Task: estimate the DFT-PBE result for ZIS (ZnIn2S4) [R-3m].
Answer: enthalpy of formation -0.51 eV per atom